Q: What does r2SCAN+rVV10 give for an M-phase (P21/c) HfO2 (-111) film with 6 layers of metal ions and vacuum on both sides (Al-doped in the top cation layer, 2 Al on Hf sites and 1 oxygen vacancy per 44 Å², unpassivated) (remark: this method missed its lab check)?
A: The segregation energy relative to the film center (negative = favorable) is -0.756 eV per Al.